| Formula | Case | Theory | Remark | Energy change from the stoichiometric interface (relative to H2 at 0 K, uncorrected) [eV per H added] |
|---|---|---|---|---|
| a shorted capacitor of wurtzite AlN (0001) between Ru(0001) electrodes | 8 cation planes thick, hcp Ru strained to fit the film, abrupt single-domain model, with 1/3 H added for each outermost cation at its top interface, polarized away from the top interface | PBEsol with a finer k-mesh on r2SCAN+rVV10 geometries | not checked against measurements; includes any change in the interface's reconstruction | 0.19 |